We ran SevenNet-0 (machine-learned potential) on O<sub>2</sub>Se<sub>2</sub>Sr<sub>2</sub>Zr (I4/mmm, No. 139) and found that its enthalpy of formation is -2.49 eV/atom.

We ran hybrid DFT (HSE06) on Mo<sub>3</sub>Ta<sub>4</sub>W<sub>2</sub> (P-3m1, No. 164) (remark: doubtful: it includes the strain energy of another functional's geometry) and found that its enthalpy of formation is -0.16 eV/atom.

We ran DFT (LDA) on a two-dimensional crystal of MgSi<sub>12</sub> (remark: doubtful: it includes the strain energy of another functional's geometry) and found that its enthalpy of formation is 0.68 eV/atom.

We ran rSCAN on Se<sub>2</sub>Sn (Pa-3, No. 205) (remark: doubtful: it includes the strain energy of another functional's geometry) and found that its enthalpy of formation is -0.21 eV/atom. In experiments on Se2Sn (P-3m1), the formation enthalpy is -124.7 kJ/mol (298 K).

We ran PBEsol+D3 on AsGa<sub>4</sub>NP<sub>2</sub> (P3m1, No. 156) (remark: doubtful: it includes the strain energy of another functional's geometry) and found that its enthalpy of formation is -0.21 eV/atom.

We ran BEEF-vdW on B2AsBi (R3m) and found that its enthalpy of formation is 0.55 eV/atom.

When BaNbP<sub>2</sub> (R-3m, No. 166) is calculated with OFR2 (remark: doubtful: it includes the strain energy of another functional's geometry), the enthalpy of formation is -0.90 eV/atom.

We ran DFT-PBEsol on AgAuMg<sub>2</sub>O<sub>4</sub> (Cmmm, No. 65) and found that its enthalpy of formation is -1.36 eV/atom.

When Fe6InSb (P4/mmm) is calculated with hybrid DFT (HSE06) (remark: doubtful: it includes the strain energy of another functional's geometry), the enthalpy of formation is 0.04 eV/atom.

We ran r2SCAN+D3(BJ)-ATM on ScTa2Sn4 (I4/mmm) and found that its enthalpy of formation is 0.07 eV/atom.

When Au5SnAs2 (Immm) is calculated with r2SCAN+rVV10, the enthalpy of formation is 0.14 eV/atom.

We ran hybrid DFT (HSE06) on ClCsF<sub>6</sub> (R-3, No. 148) and found that its enthalpy of formation is -1.11 eV/atom.

When AuCu<sub>8</sub> (I4/mmm, No. 139) is calculated with DFT-PBEsol, the enthalpy of formation is -0.01 eV/atom.

When B19 PtV (Pmma, No. 51) is calculated with DFT-PBEsol, the enthalpy of formation is -0.58 eV/atom.

We ran hybrid DFT (HSE06) on SSbTe<sub>3</sub>Y<sub>4</sub> (Cm, No. 8) (remark: doubtful: it includes the strain energy of another functional's geometry) and found that its enthalpy of formation is -1.73 eV/atom.

We ran AM05 on C<sub>4</sub>Hf<sub>3</sub>NV<sub>2</sub> (R3m, No. 160) (remark: doubtful: it includes the strain energy of another functional's geometry) and found that its enthalpy of formation is -0.94 eV/atom.

When Au<sub>2</sub>GeHgS<sub>4</sub> (I-42m, No. 121) is calculated with WC (remark: doubtful: it includes the strain energy of another functional's geometry), the enthalpy of formation is -0.08 eV/atom.

When PbCO3 (Pmmn) is calculated with hybrid DFT (HSE06), the enthalpy of formation is -1.33 eV/atom. In experiments on PbCO3 (cerussite, Pnma), the formation enthalpy is -699.2 kJ/mol (298.15 K).

When Ir<sub>2</sub>NiSn (P4/mmm, No. 123) is calculated with optB88-vdW, the enthalpy of formation is 0.04 eV/atom.

When BP<sub>6</sub>Sb<sub>5</sub> (C2/m, No. 12) is calculated with AM05, the enthalpy of formation is 0.26 eV/atom.

When C<sub>3</sub>Ti<sub>2</sub>W<sub>2</sub> (R-3m, No. 166) is calculated with optB88-vdW (remark: doubtful: it includes the strain energy of another functional's geometry), the enthalpy of formation is -0.40 eV/atom.

We ran DFT (LDA) on Fe<sub>2</sub>InTi (P4/mmm, No. 123) and found that its enthalpy of formation is -0.13 eV/atom.

When Co3Ni2Cu (C2/m) is calculated with DFT-PBEsol, the enthalpy of formation is 0.04 eV/atom.

When B2 TaRu (Pm-3m) is calculated with DFT (r2SCAN), the enthalpy of formation is -0.31 eV/atom.